Simulation summary

* CoSbS (P213), (100) surface, ending in SbS over Co, from the bulk band edges: HSE06 hybrid DFT ionization potential 5.5 eV
* BaSi7N10 (Pc), (10-1) surface, ending in half a plane of Si over N, from the bulk band edges: HSE06 hybrid DFT ionization potential 7.0 eV
* K2Nd(NO3)5·2H2O(110) surface (Fdd2), terminated by O (out of O3H) over O, NO (out of NO2), a half layer of N, O (out of NO2), OH, O2H, K, NO2, O2H (out of O3H) and O2H, from the bulk band edges: r2SCAN meta-GGA (remark: 4f levels left out) ionization potential 7.7 eV
* quadruple perovskite YMn3Al4O12(211) surface, terminated by O over YAl (out of YMnAl2), O, O and O, from the bulk band edges: HSE06 hybrid DFT ionization potential 7.2 eV